Calculated properties

Formula	Symmetry	Method	Remark	E_form [eV/atom]
TaNbMo2As8	P1	optB88-vdW	doubtful: it includes the strain energy of another functional's geometry	-0.31